Calculated properties

Compound; System; Theory; Remark; Total ionization cross section at an incident electron energy of 70 eV [Å²]; Total ionization cross section at an incident electron energy of 100 eV [Å²]; Total ionization cross section at an incident electron energy of 200 eV [Å²]; Total ionization cross section at an incident electron energy of 500 eV [Å²]; Total ionization cross section at an incident electron energy of 1000 eV [Å²]
gaseous MoH2F2; name: difluorodihydridomolybdenum; binary-encounter-Bethe (BEB) theory on Hartree-Fock orbitals with an ωB97M-V threshold; "not checked against measurements; Hartree-Fock's electronic state may differ from DFT's; a ground state's spin is unsure"; 6.58; 6.80; 5.94; 3.80; 2.39
gaseous Ga(OiPr); name: isopropoxogallium; binary-encounter-Bethe (BEB) theory on Hartree-Fock orbitals with an ωB97M-V threshold; not checked against measurements; 12.4; 12.2; 9.97; 6.10; 3.80
gaseous ReH2; name: rhenium dihydride; binary-encounter-Bethe (BEB) theory on Hartree-Fock orbitals with an ωB97M-V threshold; "not checked against measurements; Hartree-Fock's electronic state may differ from DFT's; a ground state's spin is unsure"; 6.41; 6.07; 4.71; 2.73; 1.65
gaseous InMe2(OSiH3); name: dimethyl(siloxo)indium; binary-encounter-Bethe (BEB) theory on Hartree-Fock orbitals with an ωB97M-V threshold; not checked against measurements; 15.1; 14.8; 11.9; 7.16; 4.39
gaseous Al(SH); name: (sulfanyl)aluminium; binary-encounter-Bethe (BEB) theory on Hartree-Fock orbitals with an ωB97M-V threshold; not checked against measurements; 7.81; 7.05; 5.03; 2.72; 1.59
gaseous SiMe3(dmp); name: (3-dimethylaminopropyl)trimethylsilane; binary-encounter-Bethe (BEB) theory on Hartree-Fock orbitals with an ωB97M-V threshold; not checked against measurements; 27.4; 26.6; 21.0; 12.2; 7.36
gaseous SiMe(CF3); name: methyl(trifluoromethyl)silicon; binary-encounter-Bethe (BEB) theory on Hartree-Fock orbitals with an ωB97M-V threshold; not checked against measurements; 9.76; 9.91; 8.42; 5.26; 3.28
gaseous WCl3; name: tungsten trichloride; binary-encounter-Bethe (BEB) theory on Hartree-Fock orbitals with an ωB97M-V threshold; "not checked against measurements; Hartree-Fock's electronic state may differ from DFT's"; 13.7; 13.2; 10.3; 5.99; 3.61
gaseous AlH2(iPr); name: dihydrido(isopropyl)aluminium; binary-encounter-Bethe (BEB) theory on Hartree-Fock orbitals with an ωB97M-V threshold; not checked against measurements; 12.3; 11.7; 8.95; 5.10; 3.06
gaseous SnF2(NH2); name: amidodifluorotin; binary-encounter-Bethe (BEB) theory on Hartree-Fock orbitals with an ωB97M-V threshold; not checked against measurements; 7.14; 7.31; 6.26; 3.92; 2.44
gaseous NiH(dmap); name: (1-dimethylamino-2-propoxo)hydridonickel; binary-encounter-Bethe (BEB) theory on Hartree-Fock orbitals with an ωB97M-V threshold; "not checked against measurements; its ionization threshold is unsure; Hartree-Fock's electronic state may differ from DFT's"; 18.2; 18.4; 15.5; 9.64; 6.00
gaseous AlCl(AsH3); name: (arsine)chloroaluminium; binary-encounter-Bethe (BEB) theory on Hartree-Fock orbitals with an ωB97M-V threshold; not checked against measurements; 11.9; 10.9; 7.97; 4.38; 2.58
gaseous PO(OMe)2; name: dimethoxooxophosphorus; binary-encounter-Bethe (BEB) theory on Hartree-Fock orbitals with an ωB97M-V threshold; not checked against measurements; 11.6; 11.8; 9.93; 6.08; 3.75
gaseous Al(O2CH); name: (formato)aluminium; binary-encounter-Bethe (BEB) theory on Hartree-Fock orbitals with an ωB97M-V threshold; not checked against measurements; 7.30; 7.15; 5.79; 3.48; 2.13
gaseous AsH2(SiH3); name: (silyl)arsine; binary-encounter-Bethe (BEB) theory on Hartree-Fock orbitals with an ωB97M-V threshold; not checked against measurements; 9.15; 8.42; 6.14; 3.37; 1.99
gaseous CdI2; name: cadmium diiodide; binary-encounter-Bethe (BEB) theory on Hartree-Fock orbitals with an ωB97M-V threshold; not checked against measurements; 14.2; 13.2; 9.91; 5.69; 3.43
gaseous NbF2; name: niobium difluoride; binary-encounter-Bethe (BEB) theory on Hartree-Fock orbitals with an ωB97M-V threshold; "not checked against measurements; Hartree-Fock's electronic state may differ from DFT's"; 6.17; 6.33; 5.50; 3.51; 2.20
gaseous SbH2(NMe2); name: (dimethylamido)dihydridoantimony; binary-encounter-Bethe (BEB) theory on Hartree-Fock orbitals with an ωB97M-V threshold; not checked against measurements; 13.2; 12.6; 9.68; 5.54; 3.32
gaseous PtF; name: platinum monofluoride; binary-encounter-Bethe (BEB) theory on Hartree-Fock orbitals with an ωB97M-V threshold; "not checked against measurements; its ionization threshold is unsure; Hartree-Fock's electronic state may differ from DFT's"; 7.21; 7.27; 6.19; 3.88; 2.42
gaseous InClI; name: chloroiodoindium; binary-encounter-Bethe (BEB) theory on Hartree-Fock orbitals with an ωB97M-V threshold; not checked against measurements; 12.1; 11.4; 8.75; 5.09; 3.09
gaseous RuCl2(NH2); name: amidodichlororuthenium; binary-encounter-Bethe (BEB) theory on Hartree-Fock orbitals with an ωB97M-V threshold; "not checked against measurements; Hartree-Fock's electronic state may differ from DFT's"; 13.2; 12.9; 10.4; 6.16; 3.75
gaseous Zn(O2CH); name: (formato)zinc; binary-encounter-Bethe (BEB) theory on Hartree-Fock orbitals with an ωB97M-V threshold; not checked against measurements; 6.93; 7.12; 6.30; 4.18; 2.70
gaseous AlH3(PMe3); name: trihydrido(trimethylphosphine)aluminium; binary-encounter-Bethe (BEB) theory on Hartree-Fock orbitals with an ωB97M-V threshold; not checked against measurements; 16.7; 15.8; 11.9; 6.75; 4.03
gaseous SeF2; name: selenium difluoride; binary-encounter-Bethe (BEB) theory on Hartree-Fock orbitals with an ωB97M-V threshold; not checked against measurements; 5.12; 5.26; 4.54; 2.87; 1.80
gaseous TeI2; name: tellurium diiodide; binary-encounter-Bethe (BEB) theory on Hartree-Fock orbitals with an ωB97M-V threshold; not checked against measurements; 15.2; 13.7; 9.80; 5.31; 3.11
gaseous LaCl2(NMe2); name: dichloro(dimethylamido)lanthanum; binary-encounter-Bethe (BEB) theory on Hartree-Fock orbitals with an ωB97M-V threshold; "not checked against measurements; Hartree-Fock's electronic state may differ from DFT's"; 19.1; 18.4; 14.4; 8.34; 5.02
gaseous AlI3; name: aluminium triiodide; binary-encounter-Bethe (BEB) theory on Hartree-Fock orbitals with an ωB97M-V threshold; not checked against measurements; 17.5; 15.9; 11.4; 6.19; 3.63
gaseous SiH2=NH; name: silanimine; binary-encounter-Bethe (BEB) theory on Hartree-Fock orbitals with an ωB97M-V threshold; not checked against measurements; 6.28; 5.99; 4.61; 2.64; 1.58
gaseous PH2I; name: iodophosphine; binary-encounter-Bethe (BEB) theory on Hartree-Fock orbitals with an ωB97M-V threshold; not checked against measurements; 9.58; 8.75; 6.35; 3.47; 2.04